Computed values

According to ωB97M-V/SMD//B3LYP-D4, the third transition state in the aqueous cleavage of the Ti-N bond of TiF3-NHTi(OH)3 (a cluster model of the oxidised surface of a nitride of Ti) by HO2⁻ (keeping its O-O bond) (3 further explicit waters, etchant at 1 mol/L, a path on which the metal first binds the new group; at this point: 2 H transfers) has a Wiberg bond order (WBO) of the titanium–nitrogen bond to the leaving group of 0.55, a partial charge on the central Ti from IAO population analysis of 1.57 e and a leaving-nitrogen IAO charge of -0.94 e.
At the ωB97M-V/SMD//B3LYP-D4 level, the transition state in the aqueous cleavage of the Ti-N bond of TiF3-NHTi(OH)3 (a cluster model of the oxidised surface of a nitride of Ti) by acid hydrolysis with H3O⁺ (3 further explicit waters, etchant at 1 mol/L, hydrolysis; at this point: Ti-N breaks and H transfer) shows a Wiberg bond order (WBO) of the titanium–nitrogen bond to the leaving group of 0.11, a partial charge on the central Ti from IAO population analysis of 1.60 e and a leaving-nitrogen IAO charge of -0.84 e.
According to ωB97M-V/SMD//B3LYP-D4, the first intermediate in the aqueous cleavage of the Ti-N bond of Ti(OOH)(OH)2-NHTi(OH)3 (a cluster model of titanium nitride in peroxide) by HO2⁻ (keeping its O-O bond) (3 further explicit waters, etchant at 1 mol/L, a path on which the metal first binds the new group; at this point: with the bond whole and a new group other than water on the metal) has a Wiberg bond order (WBO) of the titanium–nitrogen bond to the leaving group of 0.50.